Formula, Symmetry, System, Method, Result
Ba₂ScNbO₆, "P4/mmm, No. 123", uniaxial [110] strain of +0.5%, PBE, "energy relative to the unstrained cell 0.227 meV/atom; uniaxial stress, positive in tension 1.175 GPa"
ZrTiSe₄, -, "isolated sheet, biaxial strain ε∥ = +1%", PET-MAD-S 1.6 (machine-learned potential), "energy relative to the unstrained cell 2.104 meV/atom; mean in-plane stress, positive in tension 0.842 N/m"
K₄SbTaO₆, "P3, No. 143", uniaxial [0001] strain of -4.5%, PBE, "energy relative to the unstrained cell 13.93 meV/atom; uniaxial stress, positive in tension -5.895 GPa"
K₂SeBr₆, "Fm3̄m, No. 225", uniaxial [111] strain of -2%, MACE-MPA-0+D3(BJ) (machine-learned potential), "energy relative to the unstrained cell 1.135 meV/atom; uniaxial stress, positive in tension -0.569 GPa"
1T-HfSe₂, -, -1.5% biaxial strain parallel to (0001), PBE+D3(BJ), "energy relative to the unstrained cell 5.610 meV/atom; mean in-plane stress, positive in tension -2.250 GPa"
Ge₂SiN₄, "R3m, No. 160", +1.5% biaxial strain parallel to (112̄0), PET-OMAD-S (machine-learned potential), "energy relative to the unstrained cell 7.628 meV/atom; mean in-plane stress, positive in tension 8.621 GPa"
Ti₄C₃N, "R3̄m, No. 166", -1.2% biaxial strain parallel to (0001), CHGNet 0.3.0 (machine-learned potential), "energy relative to the unstrained cell 3.438 meV/atom; mean in-plane stress, positive in tension -4.485 GPa"
Ti₂Nb₂CN₃, "Pmmm, No. 47", +2% biaxial strain parallel to (100), PBEsol, "energy relative to the unstrained cell 14.65 meV/atom; mean in-plane stress, positive in tension 11.83 GPa"
CdHgSeTe, "R3m, No. 160", "under uniaxial strain of +1% in the [0001] direction, other dimensions fixed", Stillinger-Weber (force field), "energy relative to the unstrained cell 0.752 meV/atom; uniaxial stress, positive in tension 0.772 GPa"
LiTaO3, Cmcm, -3% biaxial strain in the (100) plane, optB88-vdW, "energy relative to the unstrained cell 17.50 meV/atom; mean in-plane stress, positive in tension -7.038 GPa"
AlInGa₄N₆, "Cm, No. 8", [100]–[010] shear strain: +2.25%, GFN1-xTB (tight binding), energy relative to the unstrained cell 1.032 meV/atom; shear stress 1.095 GPa
Ni3GeSi, Cmcm, +3% shear strain between [001] and [100], PET-OMat-S (machine-learned potential), energy relative to the unstrained cell 3.556 meV/atom; shear stress 2.976 GPa